PBEsol predicts that orthorhombic rubidium potassium aluminum fluoride (RbKAlF$_5$) in Pmmm, #47 (+4.5% shear strain between [010] and [100]) has a strain energy per atom of 1.210 meV atom⁻¹ and a tangential stress of 0.513 GPa.
rev-vdW-DF2 predicts that rhombohedral yttrium tungsten nitride (YWN$_3$) in R3c, #161 (-3% uniaxial strain along [11-20], other dimensions held) has a strain energy per atom of 13.79 meV atom⁻¹ and an axial stress under uniaxial loading (tensile positive) of -12.39 GPa.
PBEsol predicts that monoclinic hafnium zirconium sulfide (Hf$_2$ZrS$_6$) in Cm, #8 (+2% uniaxial strain along [100], other dimensions held) has a strain energy per atom of 3.412 meV atom⁻¹ and an axial stress under uniaxial loading (tensile positive) of 2.476 GPa.
WC gives Al3P2As in P3m1 (+1.5% uniaxial strain along [1-100], other dimensions held) a strain energy per atom of 2.165 meV atom⁻¹ and an axial stress under uniaxial loading (tensile positive) of 2.179 GPa.
CHGNet 0.3.0 (machine-learned potential) predicts that ZrTe in P-6m2 (-0.75% uniaxial strain along [11-20]) (remark: doubtful: it relaxed to a cell whose proportions differ from the given one's by over 8%) has a strain energy per atom of 0.325 meV atom⁻¹ and an axial stress under uniaxial loading (tensile positive) of -0.540 GPa.
AM05 gives hexagonal zinc molybdenum nitride (ZnMoN$_2$) in P6$_3$/mmc, #194 (+1% biaxial strain in the (0001) plane) a strain energy per atom of 3.716 meV atom⁻¹ and an average in-plane stress (tensile positive) of 6.303 GPa.
PBEsol predicts that Cd5ZnSSe5 in R3 (-0.5% biaxial strain in the (0001) plane) has a strain energy per atom of 0.383 meV atom⁻¹ and an average in-plane stress (tensile positive) of -0.464 GPa.
LDA gives orthorhombic scandium selenide (Sc$_2$Se$_3$) in Immm, #71 (+1% uniaxial strain along [010]) a strain energy per atom of 1.154 meV atom⁻¹ and an axial stress under uniaxial loading (tensile positive) of 1.587 GPa.
vdW-DF predicts that rhombohedral magnesium telluride (MgTe) in R$\bar{3}$m, #166 (-2% uniaxial strain along [11-20]) has a strain energy per atom of 1.486 meV atom⁻¹ and an axial stress under uniaxial loading (tensile positive) of -0.688 GPa.
PBEsol predicts that monoclinic sodium copper silver chloride (Na$_2$CuAg$_3$Cl$_6$) in C2, #5 (-2.4% biaxial strain in the (100) plane) has a strain energy per atom of 2.228 meV atom⁻¹ and an average in-plane stress (tensile positive) of -0.530 GPa.
PET-OMAD-S (machine-learned potential) predicts that orthorhombic CdHg$_3$STe$_3$ in Amm2, #38 (+0.8% biaxial strain in the (001) plane) has a strain energy per atom of 0.365 meV atom⁻¹ and an average in-plane stress (tensile positive) of 0.226 GPa.
optPBE-vdW gives orthorhombic yttrium scandium indium nitride (YSc$_2$InN$_4$) in Pmm2, #25 (-2% biaxial strain in the (010) plane) a strain energy per atom of 12.24 meV atom⁻¹ and an average in-plane stress (tensile positive) of -7.905 GPa.
r2SCAN-L predicts that Ga3P2As in P3m1 (-1.5% biaxial strain in the (0001) plane) has a strain energy per atom of 7.741 meV atom⁻¹ and an average in-plane stress (tensile positive) of -3.096 GPa.
rigid-ion Morse (force field) predicts that tetragonal Zr$_2$SiGeO$_8$ in I$\bar{4}$m2, #119 (+2% biaxial strain in the (110) plane) has a strain energy per atom of 8.878 meV atom⁻¹ and an average in-plane stress (tensile positive) of 6.088 GPa.
PBEsol predicts that cubic iridium antimonide (IrSb$_3$) in Im$\bar{3}$, #204 (-2.4% biaxial strain in the (111) plane, other dimensions held) has a strain energy per atom of 24.58 meV atom⁻¹ and an average in-plane stress (tensile positive) of -6.959 GPa.
MS0 predicts that tetragonal ordered AlAs$_{0.4}$Sb$_{0.6}$ in I$\bar{4}$m2, #119 (+2% biaxial strain in the (001) plane, other dimensions held) has a strain energy per atom of 9.194 meV atom⁻¹ and an average in-plane stress (tensile positive) of 2.642 GPa.
PET-OMAD-S (machine-learned potential) gives GaAl3PAs3 in Cm (-0.5% biaxial strain in the (010) plane) a strain energy per atom of 0.506 meV atom⁻¹ and an average in-plane stress (tensile positive) of -0.720 GPa.
rVV10 gives delta-GaSe in P6$_3$mc, #186 (-1% uniaxial strain along [1-100]) a strain energy per atom of 0.635 meV atom⁻¹ and an axial stress under uniaxial loading (tensile positive) of -0.794 GPa.
BEEF-vdW gives monoclinic cesium potassium lithium phosphide (Cs$_3$KLi$_2$P$_2$) in Pm, #6 (+3.38% shear strain between [001] and [010]) a strain energy per atom of 0.767 meV atom⁻¹ and a tangential stress of 0.192 GPa.
r2SCAN predicts that ε-FeSi (+2% biaxial strain in the (001) plane) has a strain energy per atom of 12.25 meV atom⁻¹ and an average in-plane stress (tensile positive) of 8.969 GPa.
optB88-vdW gives tetragonal lead selenide (PbSe$_2$) in I4/mcm, #140 (+1.5% uniaxial strain along [100], other dimensions held) a strain energy per atom of 1.206 meV atom⁻¹ and an axial stress under uniaxial loading (tensile positive) of 0.879 GPa.
PBEsol+D3(BJ) predicts that tetragonal AgAl$_3$As$_2$Te$_2$ in P$\bar{4}$m2, #115 (-1.6% biaxial strain in the (100) plane) has a strain energy per atom of 4.717 meV atom⁻¹ and an average in-plane stress (tensile positive) of -1.843 GPa.
PBEsol gives monoclinic strontium calcium cadmium selenide (SrCa$_4$CdSe$_6$) in C2/m, #12 (-3.6% biaxial strain in the (010) plane) a strain energy per atom of 22.37 meV atom⁻¹ and an average in-plane stress (tensile positive) of -4.080 GPa.
SCAN predicts that lithium niobate-type MgTiO$_3$ (-0.5% uniaxial strain along [0001]) has a strain energy per atom of 0.218 meV atom⁻¹ and an axial stress under uniaxial loading (tensile positive) of -1.280 GPa.